| compound | system | method | remark | result |
|---|---|---|---|---|
| bare zinc-blende ZnS(110) | recoil ejection of Zn from the surface, Zn bonded to 3 S atoms of the slab and 0.56 Å lower than the highest atom, initial velocity along the outward normal, 1.22 nm² supercell, T = 0 K | r²SCAN molecular dynamics | not checked against measurements; from the kinematics of one elastic head-on hit from behind, so not a sputtering threshold | lowest helium-ion bombardment energy capable of producing the threshold recoil 33.2 eV; lowest neon-ion bombardment energy capable of producing the threshold recoil 10.0 eV; lowest argon-ion bombardment energy capable of producing the threshold recoil 7.67 eV; lowest krypton-ion bombardment energy capable of producing the threshold recoil 7.33 eV; lowest xenon-ion bombardment energy capable of producing the threshold recoil 8.13 eV; threshold electron energy for knock-on ejection 183 keV |
| bare monoclinic ZrO2(-111) | C atom (in C12H29N3Ta; bonded to 3 H and C; C-C 1.52 Å; one of 6 alike) of reacted Ta(NtBu)(NEt2)3 (split into C12H29N3Ta (on O and Zr) and C4H10N (on Zr)), coverage 0.56 per nm² | r²SCAN on r²SCAN+rVV10 geometries | other products may be lower | ground-state QTAIM charge of C -0.01 e; final-state Bader charge of C, including the core-hole charge -1.08 e; number of electrons gained by the adsorbate on core-hole formation from Bader analysis, which overestimates the charge transfer 0.12; range (max − min) of C 1s shifts over like atoms in the initial-state approximation 0.31 eV |